DFT results

At the DFT-r2SCAN level, the point defect W_Ba in NiAs-type BaO (1/18 substitution) (remark: doubtful: the moment doesn't fit the electron count, so bands are partly filled on this k-mesh) shows a net spin magnetization integrated over the cell of 2.724 Bohr magnetons and a largest atomic spin magnetic moment of 1.245 Bohr magnetons.
At the r2SCAN+rVV10 level, the point defect Cu_Mn in tetragonal perovskite KMnF₃ (I4/mcm) (1/8 substitution) shows a net spin magnetization integrated over the cell of 4 Bohr magnetons and a largest atomic spin magnetic moment of 4.349 Bohr magnetons.
At the DFT (LDA) level, the point defect Ti_Sb in SnSb₂Te₄ (R3̄m) (1/8 substitution) shows a net spin magnetization integrated over the cell of 1 Bohr magnetons and a largest atomic spin magnetic moment of 0.906 Bohr magnetons.
According to r2SCAN+D3(BJ)-ATM, the point defect B_Ge in Ba₂GeP₂ (P2₁/c) (1/8 substitution) has a net spin magnetization integrated over the cell of 1 Bohr magnetons and a largest atomic spin magnetic moment of 0.086 Bohr magnetons.
At the HLE16 level, a neutral Al vacancy in Na3AlAs2 (Ibam) (48-atom cell) shows a net spin magnetization integrated over the cell of 3.002 Bohr magnetons and a largest atomic spin magnetic moment of 0.364 Bohr magnetons.
According to TM, the point defect Te_Al in orthorhombic perovskite ScAlO₃ (1/8 substitution) has a net spin magnetization integrated over the cell of 1 Bohr magnetons and a largest atomic spin magnetic moment of 0.299 Bohr magnetons.
At the DFT-PBEsol level, the neutral point defect V_Ta in K₃TaSeTe₃ (R3m) (cell size N_atoms = 32) shows a net spin magnetization integrated over the cell of 1 Bohr magnetons and a largest atomic spin magnetic moment of 0.168 Bohr magnetons.
At the DFT (LDA) level, the point defect P_S (site 4 of 4) in MnSb₂S₄ (P1̄) (1/16 substitution) (remark: not the ground state) shows a net spin magnetization integrated over the cell of 19 Bohr magnetons and a largest atomic spin magnetic moment of 4.061 Bohr magnetons.
At the DFT-PBEsol level, the neutral point defect V_N (site 3 of 3) in Ti₂W₃C₂N₃ (P3m1) (cell size N_atoms = 40) (remark: doubtful) shows a net spin magnetization integrated over the cell of 0.000 Bohr magnetons.
According to PBEsol+SOC, the point defect Cd_Sb (8-fold site) in YbMnSb₂ (P4/nmm) (1/16 substitution) (remark: doubtful; 4f moments left out) has a net spin magnetization integrated over the cell of 0.072 Bohr magnetons, a largest atomic spin magnetic moment of 3.613 Bohr magnetons and a largest absolute orbital contribution to an atom's magnetic moment of 0.053 Bohr magnetons.
At the r2SCAN+rVV10 level, a neutral S vacancy (site 2 of 3) in BeLa3CrS7 (P63) (24-atom cell) (remark: not the ground state) shows a net spin magnetization integrated over the cell of 8 Bohr magnetons and a largest atomic spin magnetic moment of 3.383 Bohr magnetons.
At the AM05 level, the neutral point defect V_As (site 4 of 5) in In₅GaNAs₅ (P1) (cell size N_atoms = 24) (remark: doubtful) shows a net spin magnetization integrated over the cell of 0.074 Bohr magnetons and a largest atomic spin magnetic moment of 0.012 Bohr magnetons.
At the SOGGA level, the neutral point defect V_Ir in Rb₄IrO₄ (C2/m) (cell size N_atoms = 36) (remark: doubtful: the moment doesn't fit the electron count, so bands are partly filled on this k-mesh) shows a net spin magnetization integrated over the cell of 9.703 Bohr magnetons and a largest atomic spin magnetic moment of 1.228 Bohr magnetons.
At the DFT-r2SCAN level, a neutral B vacancy (site 1 of 2) in ErAl3B4O12 (R32) (40-atom cell) shows a net spin magnetization integrated over the cell of 9 Bohr magnetons and a largest atomic spin magnetic moment of 2.965 Bohr magnetons.
According to BLYP+D3(BJ), the point defect Li_Sn in Ruddlesden-Popper Ba₂SnO₄ (1/5 substitution) has a net spin magnetization integrated over the cell of 3 Bohr magnetons and a largest atomic spin magnetic moment of 0.549 Bohr magnetons.
According to DFT-r2SCAN, the point defect Cd_Al (6-fold site) in mullite-type Bi₂Al₄O₉ (1/8 substitution) (remark: doubtful) has a net spin magnetization integrated over the cell of 0.500 Bohr magnetons and a largest atomic spin magnetic moment of 0.103 Bohr magnetons.